Computed values

r2SCAN gives CuAu-I ordered In₀.₅Ga₀.₅As (space group #115) a shear modulus (Hill average) of 36.60 GPa, a Young's modulus (Hill average) of 92.38 GPa, an elastic constant C11 of 119.8 GPa, an elastic constant C12 of 24.81 GPa and an elastic constant C13 of 48.15 GPa.